According to SevenNet-l3i5 (machine-learned potential), a neutral Te vacancy (next to 1 Nb and 2 W) in a sheet of WNbTe4 (36-atom cell, from the pure elements) has a defect formation energy of 1.85 eV. According to GGA-PBE, a neutral Ge vacancy in SnGeSi6 (space group P-42m) (32-atom cell, from the pure elements) has a defect formation energy of 2.59 eV. According to PET-OMat-S+D3(BJ) (machine-learned potential), a neutral S self-interstitial in Ga1 S1 (space group R-3m, #166) (S-rich chemical potentials, 52 atoms per supercell, biaxial ε∥ = +2.4% in (0001)) has a defect formation energy of 1.31 eV. According to PBE+D3, a neutral As vacancy (site 2 of 6) in Al5 As6 In1 (space group P1, #1) (24-atom supercell, elemental reference states) (remark: doubtful: it includes the strain energy of another functional's geometry) has a defect formation energy of 2.50 eV. According to PET-OMat-S (machine-learned potential), a neutral Si antisite on the W site in Mo1 Si4 W1 (space group C2/m, #12) (36-atom supercell, elemental reference states) has a defect formation energy of 4.40 eV. According to SevenNet-l3i5 (machine-learned potential), a neutral C vacancy in a sheet of YCI (24-atom cell, from the pure elements) has a defect formation energy of 0.44 eV. According to rev-vdW-DF2, a neutral Ir antisite on the Al site in Al1 Ir3 (space group Pm-3m, #221) (32-atom supercell, Ir-rich conditions) (remark: doubtful: it includes the strain energy of another functional's geometry) has a defect formation energy of -0.66 eV. At the GGA-PBE level, a neutral N self-interstitial in Al3 Ga1 N4 (space group Pm-3m, #221) (32-atom supercell, elemental reference states) (remark: doubtful: it includes the strain energy of another functional's geometry) shows a defect formation energy of 5.47 eV. According to r2SCAN meta-GGA, a neutral Nb antisite on the Ta site in C4 Hf1 Nb1 Ta2 (space group C2/m, #12) (32-atom supercell, elemental reference states) has a defect formation energy of 0.12 eV. At the AM05 level, a neutral In self-interstitial in Al2 In1 Sb3 (space group P3m1, #156) (36-atom supercell, elemental reference states) (remark: doubtful: it includes the strain energy of another functional's geometry) shows a defect formation energy of 1.82 eV. At the GGA-PBEsol level, a neutral Cs vacancy in Cs2 F6 Hf1 (space group P-3, #147) (27-atom supercell, elemental reference states) shows a defect formation energy of 7.15 eV. According to GGA-PBEsol, a neutral Zr vacancy in Zr2TiN3 (space group I4/mmm) (30-atom cell, from the pure elements) (remark: doubtful: it includes the strain energy of another functional's geometry) has a defect formation energy of 3.59 eV. At the SevenNet-0 (machine-learned potential) level, a neutral Co antisite on the Hf site in Co2 Hf1 Sb2 Ti1 (space group R3m, #160) (24-atom supercell, elemental reference states) shows a defect formation energy of 2.57 eV. At the GGA-PBE level, a neutral Al antisite on the In site (site 1 of 2) in Al1 As5 Ga2 In2 (space group R3m, #160) (40-atom supercell, elemental reference states) shows a defect formation energy of -0.61 eV. According to GGA-PBEsol, a neutral Se vacancy (next to 2 Pb and 4 Sn) in Pb1 Se2 Sn1 (space group P4/mmm, #123) (32-atom supercell, elemental reference states) has a defect formation energy of 2.14 eV. According to GGA-PBE, a neutral Ta vacancy in Nb1 O5 Ta1 (space group Immm, #71) (42-atom supercell, elemental reference states) (remark: doubtful) has a defect formation energy of 16.64 eV. At the PBEsol+D3(BJ) level, a neutral Zn-on-Mg antisite in Mg2ZnO3 (space group P-3m1) (24-atom cell, from the pure elements) (remark: doubtful: it includes the strain energy of another functional's geometry) shows a defect formation energy of 2.84 eV. According to GGA-PBEsol, a neutral Nb antisite on the Ta site in N3 Nb2 Ta1 (space group P-62m, #189) (36-atom supercell, elemental reference states) has a defect formation energy of -0.02 eV. Experiment gives Cu (fcc, Fm-3m) a vacancy formation energy of 1.28 eV. According to GFN1-xTB (tight binding), a neutral monovacancy in hcp Cu (+2% biaxial (0001) strain, 36-atom supercell, elemental reference states) (remark: doubtful: it relaxed to a cell whose proportions differ from the given one's by over 8%) has a defect formation energy of 0.06 eV. According to MACE-MPA-0 (machine-learned potential), a neutral Al vacancy (next to 10 Al and 2 Mo) in Al5 Mo1 (space group R-3c, #167) (48-atom supercell, Mo-rich conditions) has a defect formation energy of 0.86 eV. At the SevenNet-l3i5 (machine-learned potential) level, a neutral Pb vacancy in rock-salt PbSe (space group Fm-3m) (32-atom cell, Pb-rich) shows a defect formation energy of 1.57 eV. At the GGA-PBE level, a neutral O vacancy (site 2 of 3) in Al2 La1 O6 Y1 (space group Imm2, #44) (60-atom supercell, elemental reference states) shows a defect formation energy of 6.17 eV. According to r2SCAN+rVV10, a neutral Se vacancy in rhombohedral GeSe (32-atom supercell, Ge-rich conditions) (remark: doubtful: it includes the strain energy of another functional's geometry) has a defect formation energy of 1.73 eV. According to PET-OMat-S (machine-learned potential), a neutral Ge-on-Sn antisite (site 2 of 2) in SnSi2Ge3 (space group P1) (24-atom cell, from the pure elements) has a defect formation energy of -0.25 eV. At the DFT-LDA level, a neutral K vacancy in I1 K1 (space group Fm-3m, #225) (32-atom supercell, K-rich conditions) (remark: doubtful: it includes the strain energy of another functional's geometry) shows a defect formation energy of 4.86 eV. According to MACE-MPA-0 (machine-learned potential), a neutral O vacancy (site 5 of 6) in MgZn2O3 (space group P3m1) (36-atom cell, from the pure elements) has a defect formation energy of 4.28 eV. At the revTPSS level, a neutral Mg-on-Mn antisite in MgMnO3 (space group R-3) (40-atom cell, from the pure elements) (remark: doubtful: it includes the strain energy of another functional's geometry) shows a defect formation energy of 1.77 eV. According to PET-OMat-S (machine-learned potential), a neutral Ag vacancy in AgSn2 (space group Fm-3m) (24-atom cell, Ag-rich) has a defect formation energy of 0.32 eV. According to GGA-PBEsol, a neutral Ti-on-Zr antisite in ZrTiN2O (space group Cc) (30-atom cell, from the pure elements) (remark: doubtful: it includes the strain energy of another functional's geometry) has a defect formation energy of 1.21 eV. According to r2SCAN meta-GGA, a neutral Cu vacancy in Cu2 Na2 O6 Te1 (space group C2/m, #12) (33-atom supercell, elemental reference states) (remark: doubtful: it includes the strain energy of another functional's geometry) has a defect formation energy of 2.55 eV. According to GGA-PBEsol, a neutral Si vacancy (site 2 of 3) in Ge7 Si3 (space group R3m, #160) (30-atom supercell, Si-rich conditions) (remark: doubtful) has a defect formation energy of 2.57 eV. According to MACE-MPA-0 (machine-learned potential), a neutral H interstitial in Ruddlesden–Popper Ba3Zr2O7 (24-atom supercell, elemental reference states) has a defect formation energy of 0.52 eV.